## beta-InSe in P63/mmc
vdW-DF3-opt2 results
volumetric mass density: 5.41 g/cm³
energy above the convex hull of competing phases: -16 meV/atom
experiment: density 5.55 g/cm³ (hexagonal)

## Ra₂SmTaO₆ in Fm-3m
r2SCAN results
atomic volume: 16.1 A^3/atom

## Sm2O2S in P-3m1
phonons at Γ and the response to a field (PBEsol) results
zero-frequency dielectric constant ε(0) given to AMSET: 13.8
effective phonon energy for polar optical scattering: 54 meV

## NbPd₃In₂ in P4/mmm
r2SCAN results
ΔH_f: -0.43 eV/atom